DFT results

SevenNet-0 (machine-learned potential) run on Au2O3Br (space group #166) finished: formation energy = 0.0 eV per atom